First-principles data

Q: What does ωB97M-V//ωB97X-D3(BJ) give for the gas-phase protolysis of Si(CH₃)₂(N(CH₃)₂)(OH) with H₂O to Si(CH₃)(N(CH₃)₂)(OH)₂ + CH₄?
A: The enthalpy change of the reaction at 298 K is -116.4 kJ/mol, the free enthalpy of reaction ΔrG at 100 °C and 1 bar is -112.5 kJ/mol, the free enthalpy of reaction ΔrG at 200 °C and 1 bar is -111.2 kJ/mol, the free enthalpy of reaction ΔrG at 300 °C and 1 bar is -109.9 kJ/mol and the free enthalpy of reaction ΔrG at 400 °C and 1 bar is -108.4 kJ/mol.